DFT results

Si: silicon with 1 Au, 2 C and 2 H added, and 2 Si removed, structure 3dc348 was studied in PBEsol, where its energy change from the start equals -4.00 eV.
HfO2: polar orthorhombic HfO2 with 2 H added, in charge state +2, structure c6a9be was studied in PBEsol, where its energy change from the start equals -0.39 eV.
Within PBEsol, SiO2: α-quartz with 2 O removed, structure 369bde is found to have an energy change from the start of -0.13 eV.